DFT results

orthorhombic K$_2$TlF$_5$ in Pnma, #62 / r²SCAN / electrons per atom (filled shells, F 2p) 5.7 / band centre from the valence band top (filled shells, F 2p) -0.91 eV
orthorhombic Zr$_4$IrZn$_3$ in Pmmm, #47 / r²SCAN / volume 18 Å³ per atom
cubic Fr$_2$AgCmCl$_6$ in Fm$\bar{3}$m, #225 / r2SCAN+rVV10 / nearest neighbours (Cm–Cl) 2.68 Å / nearest neighbours (Ag–Cl) 2.70 Å / nearest neighbours (Fr–Cl) 3.81 Å
orthorhombic SrSn$_2$F$_{11}$ in Cmmm, #65 / r²SCAN / hole mass (along c) 1.8 m_e / hole mass (along b) 5.3 m_e / hole mass (along a) 26 m_e
La4PtTeSe2 in P2/m / r2SCAN+rVV10 / elastic constant (C44) 43.8 GPa / elastic constant (C55) 41.9 GPa / elastic constant (C66) 27.6 GPa / elastic constant (C15) -13.8 GPa / elastic constant (C25) 19.0 GPa / elastic constant (C35) 1.9 GPa
tetragonal scandium niobate (ScNbO$_4$) in I4$_1$/a, #88 / r²SCAN / hole mass (in the ab plane) 2.2 m_e / hole mass (along c) 3.3 m_e
schuetteite (mercuric subsulfate) in P3$_1$, #144 / r²SCAN / bulk modulus 57 GPa
hexagonal Nd$_5$Sb$_3$ in P6$_3$/mcm, #193 / r2SCAN+rVV10 (remark: metallic, and in good metals electrons carry most of the heat) / electronic thermal conductivity by Wiedemann Franz at 300 K (r2SCAN) 10 W/(m K) / bulk over shear modulus 1.82 / longitudinal sound speed 3.92 km/s / transverse sound speed 2.21 km/s / mean sound speed 2.46 km/s / Debye temperature 235 K / minimum lattice thermal conductivity 0.48 W/(m K)
Sr3CeNp2N6 in C2/m / r²SCAN / hole mass (at 20° from [101]) 2.6 m_e / hole mass (along b) 2.9 m_e / hole mass (at 22° from [10−1]) 4.8 m_e
monoclinic Y$_2$OI$_3$ in C2/m, #12 / r2SCAN+rVV10 shifted to the HSE06 gap / refractive index at 589 nm (at 11° from a) 1.41 / refractive index at 589 nm (at 32° from c) 2.49 / refractive index at 589 nm (along b) 2.52
rhombohedral Rb$_2$Ta$_3$MoO$_{12}$ in R$\bar{3}$m, #166 / r²SCAN / calculated band gap 0.0 eV
Sr6ScGa(BO3)6 in R-3 / r²SCAN / bulk modulus 97 GPa
Ag3Zn4Al2 in C2/m / r²SCAN / mean Bader charge (Ag) -0.67 e / mean Bader charge (Zn) 0.05 e / mean Bader charge (Al) 0.90 e
trigonal Cu$_2$Au$_7$ in P$\bar{3}$1m, #162 / r²SCAN / nearest neighbours (Cu–Au) 2.74 Å / nearest neighbours (Au–Au) 2.78 Å
triclinic Ba$_2$LaGaSe$_5$ in P$\bar{1}$, #2 / HSE06 / calculated least direct gap 2.81 eV / calculated band gap with spin-orbit coupling 2.45 eV
rhombohedral Y$_4$Ir$_3$ in R$\bar{3}$m, #166 / r²SCAN / states at the Fermi level per eV per atom of its element (Y 4d) 0.47 / states at the Fermi level per eV per atom of its element (Ir 5d) 0.13
monoclinic Eu$_3$B$_2$S$_6$ in C2/c, #15 / r²SCAN / mean Bader charge (Eu) 1.52 e / mean Bader charge (B) 1.71 e / mean Bader charge (S) -1.33 e
Ca3In2P4 in Pnnm / r2SCAN shifted to the HSE06 gap / calculated onset above band gap 0.17 eV / onset of direct absorption at 10 per μm 2.77 eV / direct absorption at 589 nm 2.6 per μm / efficiency of an ideal solar cell 0.5 μm thick by direct absorption 26.3 %
orthorhombic Sc$_6$Rh$_5$Pd in Immm, #71 / r²SCAN / formation energy -1.0 eV per atom
rhombohedral MgMnSc$_4$S$_8$ in R3m, #160 / r²SCAN / shear modulus 24.6 GPa / Young's modulus 66.5 GPa / Poisson ratio 0.35 / density 2.82 g/cm³ / hydrostatic bulk modulus 75.4 GPa / universal anisotropy index 0.90
triclinic CrSn$_2$O$_5$ in P$\bar{1}$, #2 / r2SCAN+U / mean Bader charge (Cr) 1.58 e / mean Bader charge (Sn) 2.50 e / mean Bader charge (O) -1.32 e
rhombohedral BaHfSb$_2$ in R$\bar{3}$m, #166 / r2SCAN+rVV10 / formation energy -0.9 eV per atom
orthorhombic MnNiAs$_2$ in Pmn2$_1$, #31 / r²SCAN / formation energy -0.3 eV per atom
tetragonal RhSnSbO$_6$ in P4$_2$nm, #102 / r²SCAN / electron effective mass 0.46 electron masses